DFT results

Calculations on the aqueous hydrolysis intermediate for Al-Sb bond scission in the AlSb model cluster AlCl2(H2O)-SbH2 by H2O (3 further explicit waters, in pure water, hydrolysis; at this point: with the bond broken and no new group other than water on the metal) with ωB97M-V/SMD//B3LYP-D4 yield an IAO partial charge of the central Al of 1.21 e and an IAO charge on the leaving Sb of -0.46 e.